Within r²SCAN with spin–orbit coupling, LiFe6Ge5 (R-3m, no. 166) is found to have a magnetic anisotropy constant of -0.014 MJ/m³ and a magnetic anisotropy energy of -0.0023 meV per magnetic atom.

Within r²SCAN, Ti2Mn (Cmcm, no. 63) (remark: The state that began with all its spins parallel has moments of quite other sizes, and lies 60 meV per spin above this order in r2SCAN, which is far more than in the model. So its spins don't follow the model, and none of these values can be relied on) is found to have a mean spins by Hirshfeld partitioning (Mn) of 0.71 μB.

Within r²SCAN, Cu2ZnSnSe2S2 (Fmm2, no. 42) is found to have a rms displacement along one axis at 298 K (Cu) of 0.129 Å, a rms displacement along one axis at 298 K (Zn) of 0.112 Å, a rms displacement along one axis at 298 K (Sn) of 0.095 Å, a rms displacement along one axis at 298 K (Se) of 0.099 Å and a rms displacement along one axis at 298 K (S) of 0.098 Å.

Within r²SCAN+U, NiIrO4 (I4_1md, no. 109) is found to have a quadrupole coupling size (Ir) of 451 MHz and a highest NQR line (Ir) of 236 MHz.

Within r²SCAN with HSE06 band edges, La_Ba in Ba4TiN4 (P-1, no. 2) (site 2i at 0.21 0.01 0.06, in equilibrium with the phases into which the crystal would decompose) (remark: further charges may be stable) is found to have a formation energy with Fermi level in mid gap of -0.01 eV.

Within r²SCAN, the 119Sn Mössbauer spectrum of La2Sn (I4/mmm) is found to have a quadrupole splitting (Sn) of -0.04 mm/s, a field gradient Vzz (Sn) of 0.54 ×10²¹ V/m² and a field gradient's asymmetry (Sn) of 0.03.

Within r²SCAN with spin–orbit coupling, hole-type charge carriers in copper(I) tetrabromoaluminate (CuAlBr4) (P-42c, no. 112) (remark: The holes are so heavy that they may hop rather than move in bands, which the calculation assumes) is found to have a highest power factor over relaxation time (300 K) of 5.5 ×10¹⁰ W/(m K² s).

Within r²SCAN, the 197Au Mössbauer spectrum of La6AuIn5 (Immm) is found to have a quadrupole splitting (Au) of 0.27 mm/s, a field gradient Vzz (Au) of 2.52 ×10²¹ V/m² and a field gradient's asymmetry (Au) of 0.27.

Within HSE06+D3, alpha-yttrium is found to have a spin moment of Y of 0.41 μB.

a monoclinic CuNbO3(021)/cubic SiC2N4(111) stack was studied in r²SCAN+rVV10, where its work of separation equals 0.82 J/m².

Within r²SCAN, amorphous Ni55Zr32Nb13 (remark: a learned potential made the glass; the density missed its lab check) is found to have a Young's modulus of 89.617 GPa, a mean coordination by solid-angle shells of 12.030 and a mean bond length by solid-angle shells of 2.79 Å.

iron(II) sulfide (FeS) (Cmme, no. 67) was studied in r²SCAN+rVV10 shifted to the HSE06 gap, where its refractive index at 589 nm (along a) equals 3.91, its refractive index at 589 nm (along b) equals 3.37 and its refractive index at 589 nm (along c) equals 2.41.